* glassy Ga$_{2}$O$_{3}$, Ga atom (bonded to 5 O at 1.86 to 1.97 Å), pristine structure from quench run 3: HSE06 on r2SCAN geometries (remark: such values missed their lab check; a learned potential made the glass) quadrupole coupling C_Q of ⁷¹Ga 15.8 MHz